DFT results

optB88-vdW//rev-vdW-DF2 run on HCOOH on CO-precovered Ru(0001) (9.8 CO/nm²), in-plane cell area 1.02 nm² (remark: the same calculation in rev-vdW-DF2 missed its lab check on clean surfaces) finished: adsorption energy (negative values indicate binding) = -1.27 eV, change in adsorbate binding energy from the clean surface (positive = weakened, negative = strengthened) = -0.41 eV
HSE06 on r2SCAN geometries run on reduced-density amorphous InGaZnO₄ (ρ = 5.53 g cm⁻³), O atom (neighbours Ga at 1.85 Å (which has 3 O), Zn at 1.94 Å (4 O), In at 2.12 Å (6 O); 2.89 Å from the defect) at an O vacancy (charge 0; the missing O was bonded to 1 In, 1 Ga and 1 Zn; nearest metals Ga at 1.6 Å, In at 1.8 Å, Zn at 1.9 Å, Zn at 3.1 Å and Zn at 3.1 Å) (remark: such values missed their lab check; a learned potential made the glass; includes a lasting rearrangement of the glass; the sign means little, as η is near 1) finished: ¹⁷O QCC (C_Q) = 4.46 MHz, quadrupole asymmetry parameter η = 0.90
r2SCAN run on interstitial O₂ molecule in a-InGaO with In:Ga = 3:1, site beside a cavity, triplet O₂ when q = 0, no metal–O bond at either end (remark: a learned potential made the glass; not checked against measurements, and a related check on crystals missed; one site in one model) finished: trap depth Ec − Et (0/2−) = 0.14 eV, trap depth Ec − Et (0/−) = 0.10 eV, trap depth Ec − Et (−/2−) = 0.18 eV
HSE06 ΔSCF on r2SCAN geometries run on amorphous In-Ga-Zn oxide (In:Ga:Zn = 2:1:2), O atom (neighbours Zn at 1.97 Å (which has 3 O), Zn at 2.00 Å (4 O), Zn at 2.00 Å (5 O), In at 2.29 Å (5 O); 2.99 Å from the defect) at an O vacancy holding one H (charge +1; as H on metal; the missing O was bonded to 1 In, 1 Ga and 1 Zn; nearest metals Ga at 1.8 Å, Zn at 1.9 Å, In at 2.2 Å, In at 3.5 Å and Ga at 3.5 Å) (remark: not checked against measurements; a learned potential made the glass; without the cell's charged background, about 0.2 eV higher per unit of positive charge) finished: EB(O 1s) − ⟨EB(O 1s, defect-free film)⟩ = -0.09 eV
CCSD(T)//ωB97X-D3(BJ) run on reaction MoOF₄(g) → MoF₄(g) + O(g) (remark: not checked against measurements; some of this molecule's thresholds have a large triples correction) finished: 0 K bond dissociation energy = 6.01 eV
binary-encounter-Bethe (BEB) theory on Hartree-Fock orbitals with an ωB97M-V threshold run on gaseous Ir(thd)(CO), name: carbonyl(2,2,6,6-tetramethyl-3,5-heptanedionato)iridium (remark: not checked against measurements; Hartree-Fock's electronic state may differ from DFT's) finished: total electron ionization (EI) cross-section maximum = 37.2 Å², electron kinetic energy at the ionisation cross-section peak (E_peak) = 80 eV
HSE06 run on Si substituting for C close to the interface between SiO₂ and 4H-SiC(112̄0), 0.3 Å into the 4H-SiC from interface 2, at a site bonded to 1 O + 3 Si (remark: one site in one model; includes a wider rearrangement of the stack; its depth differs with its charge; this method missed its lab check) finished: defect level (+2/+1) above EV of 4H-SiC = 1.16 eV, +2/+1 defect level measured down from the conduction-band bottom of 4H-SiC = 1.97 eV, (+2/+1) charge transition level above the a-SiO₂ VBM = 3.27 eV, E_CBM(a-SiO₂) − ε(+2/+1) = 4.20 eV
ωB97M-V without VV10//ωB97X-D3(BJ) run on gaseous GaHMeCl, name: chlorohydrido(methyl)gallium finished: μ_tot = 2.60 D
HISS run on 4H-silicon carbide, silver dopant on a silicon site, h configuration on the Si sublattice, M(q = 0) = 3 μ_B, M(q = -1) = 2 μ_B (remark: the spin is unsure; from an extrapolated curve; such barriers missed their lab check, and real ones can be far lower) finished: classical barrier for electron capture at charge state 0 (configuration-coordinate diagram) = 2.03 eV
LC-ωPBE-D3(BJ)/SMD//B3LYP-D4 with no outer waters run on aqueous conversion of [Fe(C4H5O4)(OH)(H2O)4]⁺ (octahedral, sextet, ligand bound by 1 carboxyl O, protonated at carboxyl O) to [Fe(C4H4O4)(H2O)4]⁺ (octahedral, sextet, ligand bound by 2 carboxyl O), balanced by liquid water; ligand, in any protonation state: succinate (remark: not checked against measurements) finished: Gibbs energy change under standard-state conditions at 25 °C = 12.3 kJ/mol
r2SCAN+rVV10 run on H substitutional at the Se site of freestanding single-layer InSe (remark: not checked against measurements) finished: neutral-state formation energy with gaseous H₂ and solid selenium as the reference phases = 2.93 eV
PBEsol run on α-cristobalite SiO₂(101) with a single-silanol density of 4.9 nm⁻², band of the Hf-N stretch of N bonded to two C and Hf (mixed with the rock of CH3 bonded to N; one mode per cell) at the reacting site before the step O-Hf(C5H5)(NMe2)2* → O-HfH(C5H5)(NMe2)* + MeN=CH2 (earlier: HfCp(NMe2)3 binds at O-H and loses NMe2 as HNMe2), in-plane cell area of 1.6 nm² (remark: such values missed their lab check in r2SCAN+rVV10) finished: harmonic frequency ω = 528 cm^-1